Calculated properties

Calculations on electron carriers in chalcopyrite AlCuSe2 (I-42d, no. 122) with PBEsol on HSE06 bands yield a drift mobility μ_d at T = 300 K of 1200 cm² V⁻¹ s⁻¹, a weighted mobility μ_w at 300 K of 80 cm² V⁻¹ s⁻¹, a diffusivity D (T = 300 K) of 31 cm²/s, a carrier momentum relaxation time τ_m at T = 300 K of 120 fs, an acoustic-mode share of the electrical resistance to the nearest 5 per cent of 5 and a conductivity effective mass m*_c at T = 300 K of 0.17 m_e.
Calculations on electron carriers in 2H-CuYO2 (P63/mmc, no. 194) with PBEsol on HSE06 bands yield an a-axis drift mobility (300 K) of 40 cm² V⁻¹ s⁻¹ and a 300 K charge-carrier drift mobility parallel to the c-axis of 29 cm² V⁻¹ s⁻¹.
Calculations on hole carriers in CuBSeS (Cc, no. 9) with PBEsol on HSE06 bands + SOC (remark: Along at least one direction, the mobility isn't converged; The power factor isn't converged with the carriers' mesh of wavevectors) yield a drift mobility μ_d at T = 300 K of 690 cm² V⁻¹ s⁻¹, a weighted mobility μ_w at 300 K of 330 cm² V⁻¹ s⁻¹, a diffusivity D (T = 300 K) of 18 cm²/s, a carrier momentum relaxation time τ_m at T = 300 K of 170 fs, a conductivity effective mass m*_c at T = 300 K of 0.43 m_e and a total DOS mass m_d* at T = 300 K of 0.61 m_e.
Calculations on electron carriers in β-Si3N4 with PBEsol on HSE06 bands yield an a-axis drift mobility (300 K) of 110 cm² V⁻¹ s⁻¹ and a 300 K charge-carrier drift mobility parallel to the c-axis of 420 cm² V⁻¹ s⁻¹.
With PBEsol on HSE06 bands, we obtain for electron carriers in gamma-GaSe (R3m, no. 160) (remark: The mobility isn't shown to be converged with the carriers' mesh of wavevectors; Its two meshes differ by a factor of 1.5 or more, so the mobility and what follows from it may be far off) a drift mobility μ_d at T = 300 K of 520 cm² V⁻¹ s⁻¹, a weighted mobility μ_w at 300 K of 84 cm² V⁻¹ s⁻¹, a diffusivity D (T = 300 K) of 13 cm²/s, a carrier momentum relaxation time τ_m at T = 300 K of 79 fs, a conductivity effective mass m*_c at T = 300 K of 0.27 m_e and a total DOS mass m_d* at T = 300 K of 0.30 m_e.
Calculations on electron carriers in chalcopyrite ZnSiAs2 (I-42d, no. 122) with PBEsol on HSE06 bands + SOC (remark: The power factor isn't converged with the carriers' mesh of wavevectors) yield an a-axis drift mobility (300 K) of 620 cm² V⁻¹ s⁻¹ and a 300 K charge-carrier drift mobility parallel to the c-axis of 300 cm² V⁻¹ s⁻¹.
Calculations on electrons in wurtzite BP (P63mc) with PBEsol on HSE06 bands yield an a-axis drift mobility (300 K) of 2900 cm² V⁻¹ s⁻¹ and a 300 K charge-carrier drift mobility parallel to the c-axis of 5100 cm² V⁻¹ s⁻¹.
With PBEsol on HSE06 bands, we obtain for electron carriers in m-ZrO2 a drift mobility μ_d at T = 300 K of 19 cm² V⁻¹ s⁻¹, a weighted mobility μ_w at 300 K of 76 cm² V⁻¹ s⁻¹, a diffusivity D (T = 300 K) of 0.49 cm²/s, a carrier momentum relaxation time τ_m at T = 300 K of 18 fs, an acoustic-mode share of the electrical resistance to the nearest 5 per cent of 10 and a conductivity effective mass m*_c at T = 300 K of 1.7 m_e.